First-principles data

With AM05, we obtain for BiAlO3 [R3m] (-0.75% uniaxial strain along [11-20]) a directional harmonic mean hole mass ⟨1/mh*⟩⁻¹ of 1.367 m_e.
Calculations on BeSe [P42/mnm] with r²SCAN yield a directional harmonic mean hole mass ⟨1/mh*⟩⁻¹ of 0.508 m_e.
With revPBE+U, we obtain for Sr₃Ti₂ZrO₉ [P4/mmm] a directional harmonic mean hole mass ⟨1/mh*⟩⁻¹ of 1.512 m_e.
With DFT-LDA, we obtain for an atomically thin sheet of GeTe a directional harmonic mean hole mass ⟨1/mh*⟩⁻¹ of 0.078 m_e.
Calculations on Cd₂AlIn₃O₈ [R3̄m] (+3.6% biaxial strain in (0001), no Poisson relaxation) with DFT-LDA (remark: doubtful) yield a directional harmonic mean hole mass ⟨1/mh*⟩⁻¹ of 1.738 m_e.
With r2SCAN+D3(BJ), we obtain for ScB₅N₆ [P6̄2m] (remark: doubtful) a directional harmonic mean hole mass ⟨1/mh*⟩⁻¹ of 2.443 m_e.
With GGA-PBE, we obtain for SnSrTi₂O₆ [P4mm] a directional harmonic mean hole mass ⟨1/mh*⟩⁻¹ of 0.689 m_e.
With GGA-PBEsol, we obtain for Li₄Ti₂SiGeO₁₀ [P4̄m2] (biaxial ε∥ = +1.2%, (001) plane) a directional harmonic mean hole mass ⟨1/mh*⟩⁻¹ of 1.481 m_e, an E(ε) − E(0) of 1.551 meV atom⁻¹ and an average in-plane stress (tensile positive) of 2.090 GPa.